Simulation summary

Crystal	Symmetry	Method	Result
monoclinic La₂W₂Si₂C	No. 12	r2SCAN	elastic constant C11 256 GPa; elastic constant C12 116 GPa; elastic constant C13 55.6 GPa; elastic constant C22 187 GPa; elastic constant C23 74.2 GPa; elastic constant C33 197 GPa
cubic Cu₆ZnO₈	No. 225	r2SCAN	elastic constant C11 209 GPa; elastic constant C12 124 GPa; elastic constant C44 31.4 GPa